crystal  symmetry  case  functional  nearest-neighbor distance averaged over all atoms [Å]  film thickness measured between the outermost atomic centers [Å]  minimum atomic pair distance r_min [Å]
Ca2Pd2Cu  Fdd2  (100) surface, 7.2 Å film  DFT (r2SCAN)  2.659  6.391  2.449